First-principles data

crystal, space group, method, EFG tensor eigenvalue V_zz for Zn [×10²¹ V/m²], electric field gradient asymmetry η at the zinc nucleus, Zn quadrupolar coupling magnitude [MHz], highest-frequency Zn NQR line [MHz], EFG tensor eigenvalue V_zz for Al [×10²¹ V/m²], electric field gradient asymmetry η at the aluminum nucleus
Ag3Zn3Al, P6_3/m, r2SCAN, 0.72, 0.77, 2.14, 0.588, -0.70, 0.00